| crystal | space group | system | functional | remark | D(E) averaged from about 0.4 eV below to about 0.4 eV above EF [states/eV per atom] |
|---|---|---|---|---|---|
| CdPd3O4 | Pm-3n | - | r²SCAN | - | 0.177 |
| ScCu5Ga7 | No. 8 | Zn_Ga (next to 4 Cu, 9 Ga and 1 Sc), site fraction 1/14 | r²SCAN | - | 0.243 |
| Ti2SiAsTe2 | - | two-dimensional (2D) nanosheet | r²SCAN+rVV10 | - | 0.328 |
| TaAg2Cu | No. 123 | - | LDA | - | 0.527 |
| ZrTa3C4 | No. 139 | - | WC | - | 0.303 |
| TaTi3Si2Ge2 | No. 25 | Ta_Ge× (site 1 of 2), supercell of 32 atoms | r²SCAN+SOC | - | 0.592 |
| NbWMo2Te8 | No. 6 | As_Te (site 7 of 8), site fraction 1/32 | r²SCAN+D3(BJ)-ATM | - | 0.329 |
| Mg7Sc | No. 139 | Mg_Sc×, supercell of 72 atoms | AM05 | - | 0.552 |
| Ta5AlSi2 | No. 140 | Va_Ta× (11-fold site), supercell of 32 atoms | GGA-PBEsol | - | 0.424 |
| V14MoIr | No. 123 | Va_V× (site 1 of 5), supercell of 32 atoms | r²SCAN+SOC | - | 1.239 |
| RuNiGaAl | Pmmm | Si substituting for Al, 1 in 8 | r²SCAN | - | 0.334 |
| WAl5 | P6322 | Sb substituting for Al (site 1 of 3), 1 in 30 | GGA-PBEsol | - | 0.244 |
| Pt4AgZn5 | No. 123 | - | GGA-PBEsol | - | 0.242 |
| Zr3CN2 | P-6m2 | - | BEEF-vdW | - | 0.267 |
| Ti3Al | No. 139 | Va_Al×, supercell of 36 atoms | GGA-PBEsol | - | 1.122 |
| TaWSSe3 | Cm | - | rVV10 | - | 0.376 |
| Ga3AlN2P2 | R3m | C substituting for N (next to 4 Ga), 25% C | r²SCAN | - | 0.144 |
| SrCa2Pd2 | No. 127 | Va_Sr×, supercell of 30 atoms | GGA-PBEsol | - | 0.461 |
| HfIrAl5 | No. 123 | - | r²SCAN-L | - | 0.329 |
| TaSn2S2Se4 | No. 156 | Va_Se× (site 2 of 4), supercell of 36 atoms | HISS | - | 0.192 |
| Ti4Nb4Zn | I4/mmm | - | HSE06 | - | 1.013 |
| ZrCoGe | No. 62 | - | WC | - | 0.723 |
| 1T-HfTe2 | - | Sb_Te, site fraction 1/18 | HSE12s | - | 0.160 |
| tetragonal VIr | - | Pd_V, site fraction 1/16 | GGA-PBEsol | doubtful: the average over energy may be far from the value at the Fermi level itself, and can even change the other way | 1.036 |